Simulation summary

## gas-phase reaction Cu(OMe) → CuH + HCHO
ωB97M(2)//PBE0-D3(BJ) results
remark: not checked against measurements
molar enthalpy of reaction, Δ_rH_m, at 298 K: 73.7 kJ/mol

## gas-phase reaction TaF4(NEt2) → TaF4(NHEt) + C2H4
CCSD(T)//PBE0-D3(BJ) results
remark: not checked against measurements
molar enthalpy of reaction, Δ_rH_m, at 298 K: 73.4 kJ/mol

## gas-phase addition of H2O to WO2Cl2 to form WO(OH)2Cl2
ωB97M-V//ωB97X-D3(BJ) results
remark: not checked against measurements
H(products) − H(reactants) at 298 K: -43.9 kJ/mol
reaction free energy ΔG at 100 °C and 1 bar: 10.6 kJ/mol
reaction free energy ΔG at 200 °C and 1 bar: 25.1 kJ/mol
reaction free energy ΔG at 300 °C and 1 bar: 39.4 kJ/mol
reaction free energy ΔG at 400 °C and 1 bar: 53.4 kJ/mol

## gas-phase reaction Al(Me-amd)(CH3)2 → Al(CH3)2 + Me-amd, Me-amd: N,N'-dimethylacetamidinate
rev-vdW-DF2//PBE0-D3(BJ) results
remark: not checked against measurements
298 K enthalpy of reaction: 466.9 kJ/mol

## homogeneous gas reaction in which TiBr4 and AlH(CH3)2 swap ligands to yield TiHBr3 and Al(CH3)2Br
ωB97M-V//ωB97X-D3(BJ) results
remark: not checked against measurements
H(products) − H(reactants) at 298 K: -9.9 kJ/mol
reaction free energy ΔG at 100 °C and 1 bar: -17.7 kJ/mol
reaction free energy ΔG at 200 °C and 1 bar: -20.2 kJ/mol
reaction free energy ΔG at 300 °C and 1 bar: -22.8 kJ/mol
reaction free energy ΔG at 400 °C and 1 bar: -25.4 kJ/mol

## gas-phase reaction MoO2Br2 + SiH3NHSiH3 → MoO(N(SiH3)2)(OH)Br2, second reactant: a molecular model of an imide bridge; surface modeled: silicon nitride
PW6B95-D3(BJ)//ωB97X-D3(BJ) results
remark: not checked against measurements
H(products) − H(reactants) at 298 K: 3.7 kJ/mol

## the gas-phase reaction Zr(NMe2)3(O2CH) → ZrH(NMe2)3 + CO2
ωB97M-V//PBE0-D3(BJ) results
remark: not checked against measurements
molar enthalpy of reaction, Δ_rH_m, at 298 K: 183.7 kJ/mol
ΔG_rxn at 298 K and 1 bar: 142 kJ/mol
ΔG_rxn at 500 K and 1 bar: 111 kJ/mol
ΔG_rxn at 700 K and 1 bar: 81 kJ/mol

## gas-phase reaction Si(CH3)3(OC(CF3)(CHC(CF3)(O))) → Si(CH2)(CH3)(OC(CF3)(CHC(CF3)(O))) + CH4
PBE0-D3(BJ) results
remark: not checked against measurements
298 K enthalpy of reaction: 118.5 kJ/mol
reaction entropy at 298 K and 1 bar: 121 J/(mol K)

## gas-phase reaction CH3CH(CH3)CH2CH(CH3)CH3 → CH3CH(CH2)CH3 + CH3CHCH3
r2SCAN-D4//PBE0-D3(BJ) results
298 K enthalpy of reaction: 317.9 kJ/mol

## homogeneous gas reaction in which ZrF4 and BH3 swap ligands to yield ZrHF3 and BH2F
r2SCAN-D4//ωB97X-D3(BJ) results
remark: not checked against measurements
H(products) − H(reactants) at 298 K: 75.6 kJ/mol

## the gas-phase reaction SnMe3(OiPr) → SnMe3(OH) + propene
CCSD(T)//PBE0-D3(BJ) results
remark: not checked against measurements
molar enthalpy of reaction, Δ_rH_m, at 298 K: 58.6 kJ/mol

## gas-phase reaction Al(CH3CH(CH2)CH3)2F → Al(CH3CH(CH2)CH3)(CH3)F + CH3CHCH2
r2SCAN-D4//PBE0-D3(BJ) results
remark: not checked against measurements
298 K enthalpy of reaction: 77.0 kJ/mol